DFT results

Q: What does r²SCAN+rVV10 give for the (11-1) surface of Ag3Sn4Se8 in C2/m?
A: The γ_surf is 0.47 J m⁻².

Q: What does r²SCAN+rVV10 give for the orthorhombic ZrMnAs (210) surface in No. 62?
A: The γ_surf is 1.59 J m⁻².

Q: What does HSE06 hybrid DFT give for FeAlO4 in P21/c?
A: The calculated bandgap energy is 1.07 eV.

Q: What does r²SCAN+D4 give for Ag4Ta7VF48 in P1?
A: The ΔHf is -3.02 eV per atom.

Task: estimate the the study of doping limits (r²SCAN, against HSE06's band edges) result for Ag2MgSiS4 in Pc.
Answer: p-type doping limit relative to the valence band maximum 0.50 eV and n-type pinning energy below the CBM 1.52 eV

Q: What does r²SCAN+rVV10 give for La2Si3O9 in P63/m?
A: The ΔHf is -3.38 eV per atom.

Q: What does r2SCAN meta-GGA give for MgHgSe2 in Pmn21?
A: The mass density is 5.71 g/cm^3, the energy relative to competing phases is 16 meV per atom and the cohesive energy of the solid is 2.66 eV per atom.

Q: What does r²SCAN+rVV10 give for monoclinic Ni2Te4I in No. 5 (remark: the magnetic order is undecided)?
A: The largest site-resolved magnetic moment is 0.71 μB, the saturation magnetisation μ_0M_s is 0.06 T and the unsigned degree of spin polarisation at EF is 45 %.

Q: What does DFT (PBEsol) give for the (210) surface of HfRh3B in Pm-3m?
A: The γ_surf is 2.58 J m⁻².

Q: What does r2SCAN meta-GGA give for AuSn3Se2 in I4/mmm?
A: The mass density is 7.82 g/cm^3, the cohesive energy of the solid is 3.34 eV per atom and the DOS at the Fermi level is 0.27 per eV per atom.

Q: What does r2SCAN meta-GGA give for monoclinic SrCa3O4 in No. 12?
A: The ΔHf is -3.13 eV per atom.

Q: What does r2SCAN meta-GGA give for the orthorhombic Sc6Rh2Al (101) surface in No. 71?
A: The γ_surf is 1.49 J m⁻².

Q: What does r²SCAN, quasi-harmonic to first order give for orthorhombic Sc4Ga3Si in No. 25?
A: The mean linear thermal expansion coefficient at 300 K from r2SCAN is 10.6 ×10⁻⁶ K⁻¹, the r2SCAN average linear TEC in the range 300–1000 K is 11.4 ×10⁻⁶ K⁻¹, the mode-averaged Grüneisen parameter at 300 K calculated with the r²SCAN functional is 1.37 and the isochoric temperature derivative of pressure at 300 K from r2SCAN is 2.76 MPa/K.

Task: estimate the RPBE result for the monoclinic La2AlGe2 (20-1) surface in No. 15.
Answer: nitrogen adsorption energy calculated with the RPBE functional -1.26 eV

Task: estimate the PBE0 result for langasite-type Sr3Fe3TaSi2O14.
Answer: calculated bandgap energy 4.95 eV

Q: What does r2SCAN meta-GGA give for monoclinic GaMoO2 in No. 13?
A: The ΔHf is -1.44 eV per atom.

Q: What does HSE06 hybrid DFT give for CuIn3Sb2Te2 in Cmm2?
A: The calculated bandgap energy is 0.58 eV.

Q: What does r2SCAN meta-GGA give for the orthorhombic Ti2Ge (110) surface in No. 62?
A: The γ_surf is 1.92 J m⁻².

Q: What does r2SCAN meta-GGA give for orthorhombic Sr23CaHf4O32 in No. 65?
A: The shear modulus G is 59 GPa and the Young's modulus E is 147 GPa.

Task: estimate the HSE06 hybrid DFT result for gamma-Ge3N4 in Fd-3m.
Answer: magnetization M 0.00 μ_B/atom

Q: What does r²SCANh give for orthorhombic BiSc15Mo8O48 in No. 42?
A: The calculated Eg^SOC is 2.39 eV, the mass density is 4.74 g/cm^3 and the energy relative to competing phases is 69 meV per atom.

Task: estimate the the study of a defect (r²SCAN+rVV10, against HSE06's band edges) result for magnesium at an interstitial site (Mg_i) in rhombohedral Bi2GeS4 in No. 166.
Answer: defect formation energy at mid-gap under the most favorable growth conditions 0.33 eV and energy to form the interstitial from its elemental reservoir at a mid-gap Fermi level -2.60 eV

Task: estimate the r²SCAN+U result for the monoclinic SrCa3Ni4(SO4)8 (100) surface in No. 5.
Answer: γ_surf 0.55 J m⁻²

Q: What does vdW-DF3-opt2 give for monoclinic TaNbS4 in No. 6?
A: The mass density is 5.80 g/cm^3, the energy relative to competing phases is 5 meV per atom and the DOS at the Fermi level is 0.75 per eV per atom.